Simulation summary

crystal  space group  system  method  remark  valence band maximum below the vacuum level [eV]
Sr₂Zr₃O₈(110) surface  C2/m  slab thickness = 16.9 Å  HISS  -  7.2
NaGeP(112̄0) surface  P6₃mc  slab thickness = 5.4 Å  HSE06  -  4.2
Mg₂Cd₃S₅(010) surface  Imm2  slab thickness = 10.2 Å  PBEsol  -  5.9
Ga₂TeS  P6₃mc  2D sheet, number of layers: 2  SCAN+rVV10  doubtful  4.4